The reaction CoCp2 → C10H9Co* + H* (by C-H scission; CoCp2 = bis(cyclopentadienyl)cobalt) at a full inhibitor layer of butanethiol (bound by BuSH → C4H9S* + ½ H2; 5.7 per nm²), less one molecule per cell, on clean Ru(0001) (1.57 nm² cell, gas at 10 Pa) was studied in transition-state theory on r2SCAN+rVV10 (remark: not checked against measurements; assumes that the H is carried off; the inhibitors move aside, over an unknown barrier; with estimated vibrations), where its log10 of the net rate per site in s⁻¹ at 150 °C, ignoring competing reactions equals -3.9, its log10 of the net rate per site in s⁻¹ at 250 °C, ignoring competing reactions equals -3.3 and its log10 of the net rate per site in s⁻¹ at 350 °C, ignoring competing reactions equals -2.9. The reaction Hf(NMe2)4 → HfC8H24N4(H)* (in which the surface's O-H bond parts, with what it took from the surface in brackets; Hf(NMe2)4 = tetrakis(dimethylamido)hafnium) at a full inhibitor layer of HCOOH (bound by HCOOH + OH* → CHO2* + H2O; 6.7 per nm²), less one molecule per cell, on a-HfO₂ with a surface OH coverage of 6.7 per nm² (1.19 nm² cell, gas at 10 Pa) was studied in transition-state theory on r2SCAN+rVV10 (remark: not checked against measurements; an unconfirmed saddle; one patch of a glass that a learned potential made; with estimated vibrations), where its log10 of the pre-exponential factor for the reaction from the adsorbed state in s⁻¹ at 250 °C equals 14.6 and its log10 of the rate constant from the adsorbed state in s⁻¹ at 250 °C equals 4.6. Within transition-state theory on r2SCAN+rVV10, the reaction C4H11O3Si* + H2 → Si(nBu)(OH)3 + H* at a full inhibitor layer of butyltrihydroxysilane (bound by Si(nBu)(OH)3 → SiC4H11O3* + H*; 2.8 per nm²) on methylated a-SiO₂ slab modeling SiOCH, bearing 2.8 Si-CH₃ groups and 1.4 OH groups per nm² (1.45 nm² cell, gas at 10 Pa) (remark: this method missed its lab check on layers' densities and losses; one patch of a glass that a learned potential made; the slab may have a lower form) is found to have a kB T² d ln k/dT for the reaction from the adsorbed state at 250 °C of 2.58 eV, a log10 of the pre-exponential factor for the reaction from the adsorbed state in s⁻¹ at 250 °C of 10.0, a log10 of the rate constant from the adsorbed state in s⁻¹ at 250 °C of -14.9, a log10(k_rev/s⁻¹) at 250 °C of 2.0, an Arrhenius activation energy of the gaseous product's desorption step, 250 °C of 0.88 eV and a log10 of the frequency factor for desorption of the gaseous product in s⁻¹ at 250 °C of 18.6. Within transition-state theory on r2SCAN+rVV10, tricarbonyl(cycloheptatriene)molybdenum adsorbed on a full inhibitor layer of pyridine (bound by pyridine → C5H4N* + ½ H2; 4.5 per nm²), less one molecule per cell, on bare TiN(100) (1.78 nm² cell, gas at 10 Pa) (remark: not checked against measurements; its electronic state is in doubt; with estimated vibrations) is found to have a log10 of the fractional coverage of physisorbed or chemisorbed intact molecules in equilibrium with the gas at 250 °C, not counting reactions of -8.9.